Computed values

r2SCAN predicts that CaNi3Se4 (space group #63) has a largest atomic moment of 1.22 μB and a magnetisation of 0.00 T.
r2SCAN+rVV10 gives ordered GaAs0.8P0.2 (space group #115) a net magnetic moment of 0.0 μB/atom.